Calculated properties

* NiSi(010) (clean surface, Pnma indexing, b = shortest axis), surface Ni atom (bonded to 3 Si, and to N of the adsorbate; level with the adsorbate-free surface's top heavy atom) beside reacted NO (split into N (on Ni and Si) and O (on Si)), coverage 0.89 × 10¹⁴ cm⁻²: r2SCAN+rVV10 (remark: the thin slab distorts; the surface is metastable, as it has a lower form; other products may be lower) shortest bond length Ni-Si 2.24 Å, longest bond length Ni-Si 2.30 Å, bond length Ni-N (to the adsorbate) 1.98 Å